DFT results

At the r2SCAN+rVV10 level, the (011) facet of RuFeEr (Imma, #74) shows a specific surface energy of 2.32 J/m². At the r2SCAN+rVV10 level, the (10-10) facet of Rb3As (P63/mmc, #194) shows a specific surface energy of 0.24 J/m². At the r2SCAN+rVV10 level, the (0001) facet of SnCuAsTe (R3m, #160) shows a specific surface energy of 0.44 J/m². According to r²SCAN, the (110) facet of TiCa2O4 (I4/mmm, #139) (remark: may be polar) has a specific surface energy of 2.71 J/m². At the r²SCAN level, the (301) facet of Ir4Cu3CaO12 (Im-3, #204) shows a specific surface energy of 1.45 J/m². According to r²SCAN, the (100) facet of cubic TiS2 has a specific surface energy of 0.44 J/m². According to r²SCAN, the (10-13) facet of SnCuLa (P63/mmc, #194) has a specific surface energy of 1.06 J/m². According to r2SCAN+rVV10, the (100) facet of Hf3ScN4 (Pm-3m, #221) has a specific surface energy of 1.92 J/m². At the r2SCAN+U level, the (130) surface of SmCrGeO5 (Pbam) shows a specific surface energy of 1.63 J/m². According to r²SCAN, the (010) facet of Au4Bi2O5 (Pnna, #52) (remark: may be polar) has a specific surface energy of 0.55 J/m². According to r2SCAN+rVV10, the (11-20) surface of SiTe (R3m) has a specific surface energy of 0.47 J/m². According to r²SCAN, the (001) facet of W8Cu3Bi4AgO32 (P-1, #2) has a specific surface energy of 0.56 J/m². According to r²SCAN, the (11-26) facet of Ga8ZnNi6 (R-3, #148) (no spin) has a specific surface energy of 1.62 J/m². According to r2SCAN+rVV10, the (10-11) facet of Sn3AgPr5 (P63/mcm, #193) has a specific surface energy of 1.10 J/m². At the r²SCAN level, the (130) facet of ZnBa2As2 (Ibam, #72) shows a specific surface energy of 0.50 J/m². According to r²SCAN, the (013) surface of orthorhombic TiNiSi (Pnma) (no spin) has a specific surface energy of 2.47 J/m². According to r2SCAN+U, the (211) surface of Ti2VO4 (Fdd2) (remark: may be polar) has a specific surface energy of 1.61 J/m². According to r²SCAN, the (023) facet of AlZr4C2 (Cmcm, #63) has a specific surface energy of 1.93 J/m². At the r²SCAN level, the (100) surface of Ba2GaGeP (P21/m) shows a specific surface energy of 0.31 J/m². At the r²SCAN level, the (111) facet of ZnPt6Sb (Fm-3m, #225) shows a specific surface energy of 1.36 J/m². According to r²SCAN, the (10-11) surface of Sr2Pb(AsO4)2 (R-3m) has a specific surface energy of 0.56 J/m². At the r²SCAN level, the (10-11) facet of ZnIr (P-6m2, #187) shows a specific surface energy of 2.07 J/m². According to r²SCAN, the (100) surface of CuPt2S4 (P2/m) has a specific surface energy of 0.86 J/m². According to r²SCAN, the (110) facet of A15 W3Si has a specific surface energy of 2.66 J/m².